Compound & Symmetry & Case & Functional & Computed band gap [eV] \\
\hline
monoclinic SbTe5 & P2/m, #10 & +3% biaxial strain in the (001) plane & HSE06 & 0.00 \\
monoclinic CsCl2 & C2/m, #12 & - & LDA & 2.29 \\